Q: What does r²SCAN+SOC give for ZnGaAlSe4 [I-4]?
A: The VB split-off energy is 0.38 eV, the spin splitting of the valence band is 0.00 meV, the conduction band spin-splitting energy is 0.00 meV and the spin-splitting strength α in the conduction band is 0.06 eV Å.

Q: What does r²SCAN shifted to the HSE06 gap give for InAl₂F₉ [P321, #150]?
A: The direct absorption onset at α = 1 μm⁻¹ is 8.10 eV, the calculated absorption onset relative to the band gap is 0.24 eV, the direct absorption onset at α = 10 μm⁻¹ is 8.57 eV, the coefficient of direct absorption for 589 nm light is 0.00 per μm and the ideal PCE at 0.5 μm absorber thickness (direct transitions only) is 0.0 %.

Q: What does r²SCAN give for SrCa₂MoO₆ [P2₁/c, #14]?
A: The Mo–O nearest-neighbor distance is 1.90 Å, the Ca–O nearest-neighbor distance is 2.30 Å and the Sr–O nearest-neighbor distance is 2.38 Å.

Task: estimate the r²SCAN+U+rVV10 result for TlAgFeBr₄ [I4̄, #82].
Answer: ΔH_f -0.7 eV atom⁻¹